* Ta2Nb3VN6 (P3m1), P3m1 order with 5% unlike pairs: PET-OMat-S (machine-learned potential) relative energy taking the P3m1 atomic ordering with 10% unlike-species pairs as zero 1.365 meV atom⁻¹